r2SCAN gives MgSc2In (space group Fm-3m) a ΔEf of -0.37 eV/atom. PBEsol gives LaPd2Al (space group R-3m) a V/N of 20.2 Å³/atom. PBEsol+D3(BJ) predicts that SrMg2BiSb (space group Cmcm) has a VRH shear modulus G of 12.10 GPa, an E_Hill of 33.08 GPa, a highest phonon frequency at q = 0 for the cell used in the calculation of 307.9 cm^-1, a νH of 0.367, an isotropic aggregate VP of 3.212 km s⁻¹ and an isotropic aggregate VS of 1.471 km s⁻¹. PBEsol+D3 predicts that InAl3Sb4 (space group Pmm2) has a V/N of 30.2 Å³/atom. DD-r²SCANH gives Sr2MnSnO6 (space group I4/m) (-1.2% biaxial strain in the (001) plane) a largest single-site spin moment (m_max) of 2.861 Bohr magnetons. OFR2 gives BaAgGa3 (space group I4mm) a calculated band gap of 0.00 eV. r2SCAN gives CaTe (space group Pmmn) a mass density of 2.948 g/cm3, an average nearest-neighbor distance of 3.052 Å, a lattice constant a of 5.092 Å, a lattice parameter b of 15.94 Å, a c-axis lattice parameter of 6.984 Å and a ⟨dNN⟩ (Ca site, 4-fold coordination) of 3.065 Å. Measurements on CaTe (B1, Fm-3m) find a density of 4.33 g/cm³. HSE06 predicts that MgBe2ZnSe4 (space group P-42m) has a V/N of 20.7 Å³/atom. BLYP gives CoNiAg4 (space group P4/mmm) (on the lattice of CoNiCu4) a N(E) within ~0.2 eV of EF of 0.602 states/eV per atom, a spin polarisation in the vicinity of the Fermi level of -45.00 % and a largest single-site spin moment (m_max) of 1.306 Bohr magnetons. SG4 predicts that Ca2STe (space group P4/mmm) has a lowest zone-center optical phonon frequency (negative if imaginary) of 66.11 cm^-1. PET-OMat-S (machine-learned potential) predicts that CaAgBi (space group F-43m) has a ΔEf of -0.53 eV/atom. r2SCAN gives Ga2NP (space group R3m) (+3% biaxial strain in the (0001) plane) a V/N of 16.3 Å³/atom.